| Formula | Space group | System | Method | Remark | Result |
|---|---|---|---|---|---|
| hexagonal LaTeF | P6$_{3}$/mmc | - | r²SCAN with spin–orbit coupling | The undoped crystal's own electrons and holes change the coefficient by 10 μV/K or more up to 10¹⁸ per cm³ at 900 K, and the second set's often at heavier doping and lower temperature too. Those values hang on the gap, and on giving electrons and holes the same relaxation time. r2SCAN usually makes a gap too narrow. HSE06 gives these bands a gap of 1.36 eV | intrinsic a-axis conductivity per unit relaxation time (σ$_{a}$/τ) at T = 600 K 0.00014 ×10¹⁸ per Ω m s; intrinsic a-axis conductivity per unit relaxation time (σ$_{a}$/τ) at T = 900 K 0.0066 ×10¹⁸ per Ω m s; intrinsic electrical conductivity in the c direction divided by the relaxation time at 600 K 0.00014 ×10¹⁸ per Ω m s; intrinsic electrical conductivity in the c direction divided by the relaxation time at 900 K 0.0073 ×10¹⁸ per Ω m s |
| hexagonal SrAs | P-62m | at a temperature of 300 K | r²SCAN+rVV10 | - | lattice contribution to the thermal conductivity along a within one grain of size 100 nm 3.0 W/(m K); lattice thermal conductivity along the b axis within a single 100 nm grain 3.0 W/(m K); grain-interior phonon thermal conductivity parallel to c at 100 nm grain size 3.4 W/(m K) |
| 3R-MoSeS | R3m | at a temperature of 600 K | r²SCAN+rVV10 | - | a-axis phonon thermal conductivity κ$_{ph}$ 34 W/(m K); b-axis lattice thermal conductivity 34 W/(m K); κ$_{L}$,c 1.6 W/(m K) |
| monoclinic Ho(OH)$_{2}$Cl | P2$_{1}$/m | - | r²SCAN+rVV10 and r²SCAN | - | position of the strongest infrared absorption band 3698 cm^-1; IR intensity of the most intense mode 811 km/mol; IR intensity summed over all modes 2998 km/mol; highest LO frequency of the IR-active modes 3721 cm^-1 |